PBEsol+DMFT run on atokite (Pd3Sn) finished: long-time d-shell moment in the paramagnet (maximum over sites) = 0.000 μ_B, largest equal-time local magnetic moment of any d shell = 0.674 μ_B
HSE03 run on ordered Sr0.5Ca0.5Mg4Ge3 in I4/mmm finished: density of states N(E) averaged over approximately EF ± 0.4 eV = 0.143 states/eV per atom
PBEsol run on chalcopyrite CuBSe2, titanium incorporated on the copper sublattice (TiCu), substitution level 1/8 finished: net spin magnetisation per cell = 2.925 μ_B, maximum site-projected spin moment = 1.560 μ_B
HSE06 run on FeAlGe(001) in P4/nmm, 21.9 Å thin film finished: electron work function = 3.9 eV
HSE06 run on La3N2S(11-20) in P-3m1, 3.8 Å thin film finished: calculated band gap = 0.0 eV
r²SCAN+SOC run on ordered Ta2W2.5Mo0.5 in P4/mmm, zirconium incorporated on the tantalum sublattice (ZrTa) (site 1 of 2), substitution level 1/16 finished: density of states N(E) averaged over approximately EF ± 0.4 eV = 0.627 states/eV per atom
HSE06 run on CoPdGe2Si2(11-20) in R3m, 5.9 Å thin film (remark: doubtful: it includes the strain energy of another functional's geometry) finished: surface formation energy = 1.2 J m⁻²
r²SCAN run on Mg14YMn in P-6m2, neutral magnesium-site vacancy (VMg) (next to 10 Mg and 2 Y), 32-atom supercell, elemental reference states (remark: doubtful: it includes the strain energy of another functional's geometry) finished: E_form = 0.8 eV
PBEsol run on Pd4Ag3 in C2/m finished: density of states N(E) averaged over approximately EF ± 0.4 eV = 0.898 states/eV per atom
HSE06 run on Ta3AlC2 in P63/mmc finished: density of states N(E) averaged over approximately EF ± 0.4 eV = 0.125 states/eV per atom
PET-OMat-S (machine-learned potential) run on ScRu4Sn3 in I4/mmm, (100) surface, 4.5 Å film finished: surface formation energy = 1.5 J m⁻²
HSE06 run on Zr2Pt2Ga(100) in C2/c, 8.8 Å thin film (remark: doubtful: it includes the strain energy of another functional's geometry) finished: surface formation energy = 2.0 J m⁻²
HSE06 run on AgCuTl2Cl6 in I4/mmm, neutral thallium antisite on the chlorine site (TlCl) (site 1 of 2), 30-atom supercell, elemental reference states (remark: doubtful: it includes the strain energy of another functional's geometry) finished: E_form = -0.1 eV
HSE06+D3 run on Li2TeI6 in R-3, sheet, 1 layer (remark: doubtful) finished: electron effective mass = 0.66 m_0
HSE06 run on Fe5Ir in Cmmm, (010) surface, 13.0 Å film finished: density of states N(E) averaged over approximately EF ± 0.2 eV = 0.318 states/eV per atom, spin polarisation near the Fermi level = -18.63 %, maximum site-projected spin moment = 3.457 μ_B
PET-MAD-S 1.6 (machine-learned potential) run on HfPtZn in Cmcm (remark: without LO-TO splitting) finished: highest optical phonon frequency at Γ = 230 1/cm
vdW-DF2 run on Ca2ZnSn in P4/mmm, neutral Ca interstitial, 32-atom cell finished: density of states N(E) averaged over approximately EF ± 0.4 eV = 0.498 states/eV per atom
r²SCAN run on ordered Hf0.5Zr0.5Ta2 in F-43m, neutral hafnium antisite on the zirconium site (HfZr), calculated in a cell of 24 atoms finished: density of states N(E) averaged over approximately EF ± 0.4 eV = 1.861 states/eV per atom
r²SCAN+D3(BJ)+SOC run on NbIr5Ga4(110) in P4/mmm, 8.3 Å thin film (remark: doubtful: it includes the strain energy of another functional's geometry) finished: surface formation energy = 2.4 J m⁻²
LDA run on D024 TiPt3, antimony incorporated on the platinum sublattice (SbPt) (site 1 of 2), substitution level 1/24 finished: density of states N(E) averaged over approximately EF ± 0.4 eV = 0.660 states/eV per atom
HSE06 run on MgSc3Zn(010) in Cmcm, 9.5 Å thin film finished: calculated band gap = 0.0 eV
LDA run on Cs3MoO3F3 in R3, tungsten incorporated on the molybdenum sublattice (WMo), substitution level 1/4 (remark: doubtful: it includes the strain energy of another functional's geometry) finished: energy of substitution = -0.6 eV
PET-MAD-S 1.6 (machine-learned potential) run on Cd6S5Te in C2 finished: Hill-averaged shear modulus GH = 14.85 GPa, modulus of elasticity (Hill average) = 40.91 GPa, Poisson's ratio (Voigt–Reuss–Hill average) = 0.377, vL (polycrystal) = 3.893 km s⁻¹, transverse elastic wave velocity in the polycrystal = 1.729 km s⁻¹, Debye temperature from elastic constants = 194.1 K
r²SCAN run on stannite Cu2HgSnSe4, boron incorporated on the tin sublattice (BSn), substitution level 1/4 finished: energy of substitution = 1.3 eV
HSE06 run on Sr2Ag3Zn4Sn in P-4m2, neutral strontium-site vacancy (VSr), calculated in a cell of 30 atoms finished: density of states N(E) averaged over approximately EF ± 0.4 eV = 0.346 states/eV per atom
PBEsol run on MnCoPtGa, (110)-oriented film, thickness of about 8 Å, with substitution of the outermost Co by Ni finished: density of states N(E) averaged over approximately EF ± 0.2 eV = 0.445 states/eV per atom, spin polarisation near the Fermi level = 9.84 %, maximum site-projected spin moment = 3.853 μ_B
PET-OMAD-S+D3(BJ) (machine-learned potential) run on LaHCl2 in R3m finished: cell volume per atom = 21 Å^3/atom
mBEEF run on K2CdSbH(010) in P2_1/m, 7.2 Å thin film finished: ionization potential (IP) = 3.6 eV
rVV10 run on Cr2MoS2Se4 in P3m1 finished: calculated band gap = 0.6 eV
HSE06 run on CaZn2GaSi(100) in I-4m2, 8.0 Å thin film (remark: doubtful) finished: density of states N(E) averaged over approximately EF ± 0.2 eV = 0.240 states/eV per atom
WC run on In2GaAl3N6 in Pm (remark: doubtful: it includes the strain energy of another functional's geometry) finished: E_form = -0.8 eV per atom
MACE-MPA-0 (machine-learned potential) run on Rb2NiBr5 in I4mm finished: elastic stiffness c44 = 4.85 GPa, Poisson's ratio (Voigt–Reuss–Hill average) = 0.279, vL (polycrystal) = 2.034 km s⁻¹, transverse elastic wave velocity in the polycrystal = 1.127 km s⁻¹, Debye temperature from elastic constants = 113.2 K